Simulation summary

YO₂ [C2/m, no. 12]
functional: MS-PBEl
median optical transition energy E_med: 9.546 eV

YGaCO [P63mc]
functional: HSE06+BSE
median optical transition energy E_med: 5.401 eV

Al₂SrO₄ [P2₁, no. 4], (010) biaxial strain, ε∥ = -1.5%, ε⊥ = 0
functional: DFT-PBEsol
median optical transition energy E_med: 10.73 eV
strain energy: 4.204 meV atom⁻¹
mean biaxial stress (tension positive): -3.052 GPa

AgLi₅O₄ [C2/m, no. 12]
functional: DFT (r2SCAN)
median optical transition energy E_med: 4.375 eV

SiC₂N₄ [Pn3̄m, no. 224], (111) in-plane biaxial strain of +1.2%
functional: DFT (r2SCAN)
median optical transition energy E_med: 6.764 eV
strain energy: -0.330 meV atom⁻¹
mean biaxial stress (tension positive): -0.358 GPa

BeCaO2 [I-42d], +1.5% biaxial strain in the (001) plane, other dimensions held
functional: DFT-PBEsol
median optical transition energy E_med: 8.976 eV
strain energy: 5.081 meV atom⁻¹
mean biaxial stress (tension positive): 5.648 GPa

Al₂Cs₂Se₃S [Pm, no. 6]
functional: mBEEF
median optical transition energy E_med: 7.369 eV

CaHF [P4̄3m, no. 215]
functional: DSH
median optical transition energy E_med: 12.37 eV

ZnGeP₂ [Aem2, no. 39]
functional: hybrid DFT (HSE06)
median optical transition energy E_med: 5.055 eV
E − E(I4̄2d ordering): 36.95 meV atom⁻¹

Ge3Cl2Br4 [P-3m1]
functional: rev-vdW-DF2
median optical transition energy E_med: 4.915 eV

WCa₂SrN₄ [Pmn2₁, no. 31]
functional: mBJ
median optical transition energy E_med: 7.314 eV

GaPtTiLi [F4̄3m, no. 216], in the LiZrPtGa lattice
functional: HSE06+BSE
median optical transition energy E_med: 2.622 eV